[DFT (PBEsol)] platinum dibismuthide (No. 139), V_{Pt}^{×} center, 27-atom cell, Bi-rich (remark: doubtful): formation energy E_f = -0.1 eV
[DFT (r2SCAN)] pyrochlore lanthanum dititanate (No. 227), Li_{i}^{×} center, 44-atom cell, from the pure elements: formation energy E_f = 0.3 eV
[SevenNet-l3i5 (machine-learned potential)] TaWS3Se (No. 156), S_{Se}^{×} center, 24-atom cell, from the pure elements (remark: doubtful: it includes the strain energy of another functional's geometry): formation energy E_f = -0.4 eV
[DFT (r2SCAN)] SrTiO3 (Pm), neutral O interstitial, 30-atom cell, from the pure elements (remark: doubtful: it includes the strain energy of another functional's geometry): formation energy E_f = 1.7 eV
[MACE-MPA-0+D3(BJ) (machine-learned potential)] InAlN2 (Pmc21), neutral Al vacancy, 32-atom cell, from the pure elements: formation energy E_f = 8.7 eV
[PET-OMat-S+D3(BJ) (machine-learned potential)] defect chalcopyrite cadmium indium telluride, Li_{i}^{×} center, 35-atom cell, from the pure elements: formation energy E_f = -1.3 eV
[MACE-MPA-0 (machine-learned potential)] Cs5RbCl6 (No. 164), V_{Cs}^{×} center (site 1 of 3), 36-atom cell, from the pure elements: formation energy E_f = 3.1 eV
[TPSS] Ir3Al (No. 221), Ir_{Al}^{×} center, 32-atom cell, Ir-rich (remark: doubtful: it includes the strain energy of another functional's geometry): formation energy E_f = -0.6 eV
[WC] Ge3Si5 (Pm), neutral Xe interstitial, 32-atom cell, Ge-rich (remark: doubtful: it includes the strain energy of another functional's geometry): formation energy E_f = 6.3 eV
[SevenNet-l3i5 (machine-learned potential)] AgAuF4 (I4/mcm), neutral Ag-on-Au antisite, 24-atom cell, from the pure elements: formation energy E_f = 0.1 eV
[DFT (PBEsol)] TiSi2O6 (No. 21), V_{O}^{×} center (next to 2 Si), 36-atom cell, from the pure elements (remark: doubtful): formation energy E_f = 5.6 eV
[PET-OMat-S (machine-learned potential)] LaRu2As2 (No. 139), V_{La}^{×} center, 25-atom cell, from the pure elements: formation energy E_f = 3.1 eV
[PET-OMat-S+D3(BJ) (machine-learned potential)] CsLaZnTe3 (No. 63), Te_{Zn}^{×} center, 36-atom cell, from the pure elements: formation energy E_f = 1.9 eV
[vdW-DF-C09] ordered ZnS0.5Te0.5 (No. 156), H_{i}^{×} center, 36-atom cell, from the pure elements (remark: doubtful: it includes the strain energy of another functional's geometry): formation energy E_f = 1.4 eV
[MACE-MPA-0 (machine-learned potential)] AlBN2 (No. 160), Al_{B}^{×} center, 28-atom cell, from the pure elements: formation energy E_f = -1.2 eV
[MACE-MPA-0 (machine-learned potential)] In2CTe (No. 160), V_{Te}^{×} center, 28-atom cell, from the pure elements: formation energy E_f = 0.8 eV
[MACE-MPA-0 (machine-learned potential)] MgPbI4 (No. 164), V_{I}^{×} center (next to 3 Pb), 24-atom cell, from the pure elements (remark: doubtful: it includes the strain energy of another functional's geometry): formation energy E_f = 1.5 eV
[MACE-MPA-0+D3(BJ) (machine-learned potential)] ordered AlAs0.5P0.5 (No. 115), Li_{i}^{×} center, 64-atom cell, from the pure elements: formation energy E_f = -0.4 eV
[TPSS] calcite-type indium borate (No. 167), V_{In}^{×} center, 40-atom cell, from the pure elements (remark: doubtful: it includes the strain energy of another functional's geometry): formation energy E_f = 9.5 eV
[DFT-LDA] ordered Si0.5Ge0.4375Sn0.0625 (No. 8), V_{Si}^{×} center (site 2 of 8), 48-atom cell, from the pure elements (remark: doubtful: it includes the strain energy of another functional's geometry): formation energy E_f = 1.4 eV
[DFT (PBE)] FeGa2Se4 (No. 111), V_{Ga}^{×} center, 28-atom cell, from the pure elements: formation energy E_f = 2.4 eV
[DFT (PBE)] Ba2LaNbO6 (No. 12), V_{O}^{×} center (3-fold site), 30-atom cell, from the pure elements: formation energy E_f = 6.1 eV
[DFT (r2SCAN)] TaNbCN (P3m1), neutral O interstitial, 36-atom cell, from the pure elements: formation energy E_f = -0.1 eV
[r2SCAN+rVV10] NbMoC2 (No. 164), V_{Nb}^{×} center, 36-atom cell, from the pure elements (remark: doubtful: it includes the strain energy of another functional's geometry): formation energy E_f = 4.5 eV
[DFT (r2SCAN)] SnMgO2 (No. 11), V_{Sn}^{×} center, 32-atom cell, from the pure elements: formation energy E_f = 3.8 eV
[rev-vdW-DF2] ScGe2SbTe5 (No. 156), V_{Sb}^{×} center, 36-atom cell, from the pure elements: formation energy E_f = 1.2 eV
[PET-OMat-S (machine-learned potential)] Pt3TeS3Se2 (No. 8), Se_{S}^{×} center (site 2 of 3), 27-atom cell, from the pure elements (remark: doubtful: it includes the strain energy of another functional's geometry): formation energy E_f = 0.0 eV
[DFT (PBEsol)] YRu2Si2 (No. 139), V_{Ru}^{×} center, 25-atom cell, from the pure elements: formation energy E_f = 2.5 eV
[PET-OMat-S+D3(BJ) (machine-learned potential)] CdHg3Zn2Te6 (No. 1), Hg_{i}^{×} center, 24-atom cell, from the pure elements: formation energy E_f = 0.9 eV
[DFT (r2SCAN)] nisbite (nickel diantimonide), V_{Sb}^{×} center, 24-atom cell, Ni-rich: formation energy E_f = 1.6 eV
[MACE-MPA-0 (machine-learned potential)] ordered Na0.5Li0.5Pt2 (No. 216), V_{Na}^{×} center, 24-atom cell, from the pure elements: formation energy E_f = 2.0 eV
[DFT (PBEsol)] scheelite SrWO4 (I41/a), neutral W interstitial, 24-atom cell, from the pure elements (remark: doubtful): formation energy E_f = 4.2 eV